Calculated properties

According to HSE06, Na2PbCdCl6 (R3) has a calculated minimum vertical band gap of 4.815 eV.
At the GW (G₀W₀@PBEsol) level, beta-AlAgO2 (under uniaxial strain of +3% in the [001] direction) shows a calculated minimum vertical band gap of 2.412 eV.
At the HSE06 level, rhombohedral ZnLuPO (R-3m, rhombohedral) (under uniaxial strain of -0.8% in the [1-100] direction) shows a calculated minimum vertical band gap of 1.766 eV.
According to HSE06+D3, hexagonal YFI2 (P6_3/mmc, hexagonal) has a calculated minimum vertical band gap of 3.596 eV.